BaAg4Sb2 (P42/mnm), (100) surface, 8.5 Å film / HISS (remark: doubtful: it includes the strain energy of another functional's geometry) / γ_surf: 0.6 J m-2
calcium pyroselenite (C2/c), (001)-oriented surface, 5.4 Å film / MACE-MPA-0 (machine-learned potential) / γ_surf: 0.2 J m-2
RuCoPbO6 (P312), (11-20) surface, 5.0 Å film / HSE06 (remark: doubtful: it includes the strain energy of another functional's geometry) / γ_surf: 0.3 J m-2
Ni2AgCuIn2 (P3m1), (11-20)-oriented surface, 6.5 Å film / r2SCAN / γ_surf: 1.0 J m-2
Mg3Rh2Cu (P4/mmm), (110)-oriented surface, 8.9 Å film / r2SCAN / γ_surf: 1.5 J m-2
InSbTe2 (R3m), (11-20) surface, 10.7 Å film / PET-OMat-S (machine-learned potential) / γ_surf: 0.2 J m-2
La2Cu2O5 (Pbam), (010) surface, 5.2 Å film / r2SCAN / γ_surf: 0.7 J m-2
ordered YAs0.5Sb0.5 (P63/mmc), (11-20)-oriented surface, 4.2 Å film / HSE06 (remark: doubtful: it includes the strain energy of another functional's geometry) / γ_surf: 0.9 J m-2
La2Mn2CGe2 (C2/m), (010)-oriented surface, 4.1 Å film / HISS (remark: doubtful: it includes the strain energy of another functional's geometry) / γ_surf: 0.4 J m-2
Si2CSn (Fmm2), (100)-oriented surface, 5.5 Å film / vdW-DF2 (remark: doubtful: it includes the strain energy of another functional's geometry) / γ_surf: 0.8 J m-2
BaMnP2Se8 (P-3), (10-10)-oriented surface, 15.8 Å film / r2SCAN+rVV10 (remark: doubtful: it includes the strain energy of another functional's geometry) / γ_surf: 0.3 J m-2
VMo3 (Immm), (010)-oriented surface, 8.7 Å film / LDA (remark: doubtful: it includes the strain energy of another functional's geometry) / γ_surf: 3.3 J m-2